First-principles data

formula & case & functional & remark & transition-state energy of a proton's move on adsorption (relative to the separated reactants) [eV] \\
\hline
a-Ta$_2$O$_5$ with a surface OH coverage of 4.7 per nm² & reaction O-H* + MoO2Cl2 → O-MoO2Cl* + HCl, in-plane cell area 1.27 nm² & ωB97M-V//r2SCAN+rVV10 & r2SCAN+rVV10 missed its lab check on barriers; a higher saddle may lie on the way; a lower path may exist; a proton moves first, over the path's highest saddle; one patch of a glass that a learned potential made; the slab has a lower form & -0.88 \\